DFT results

1. hexagonal NaSe₂Ta (P6₃/mmc): r2SCAN meta-GGA net magnetic moment μ 0.00 μB per atom